First-principles data

## amorphous InGaZnO4 with a low mass density of 4.75 g cm⁻³, O atom (bonded to 1 In, 1 Ga and 1 Zn; 2.97 Å from the defect) at an O vacancy (charge 0; the missing O was bonded to 1 In and 2 Ga; nearest metals In at 1.6 Å, Ga at 1.6 Å, Ga at 2.5 Å, Ga at 3.3 Å and Ga at 3.6 Å)
DFT (r2SCAN) results
remark: not checked against measurements; a learned potential made the glass; includes a lasting rearrangement of the glass; with the core hole its sign may differ
initial-state O 1s core-level shift (CLS) from the mean O binding energy in the defect-free film: -0.66 eV
defect-induced initial-state shift in the O 1s binding energy of the same atom: -0.36 eV